First-principles data

1. In3Al2As3P2 (R3m): PBEsol (remark: doubtful) c-axis phonon thermal conductivity κph at T = 300 K 9.108 W/m-K
2. Pd9Mg2Cd (P-3m1): SevenNet-0 (machine-learned potential) elastic tensor component C44 21.67 GPa, VRH Poisson's ratio 0.406, polycrystalline longitudinal sound velocity 4.091 km/s, isotropic aggregate VS 1.631 km/s, Debye temperature from elastic constants 218.2 K
3. CsRbK2ZnAs2 (R3m): HSE06 ΔHf -0.5 eV/atom
4. HgZn4Se4Te (Imm2): LDA (remark: doubtful: it includes the strain energy of another functional's geometry) ΔHf -0.5 eV/atom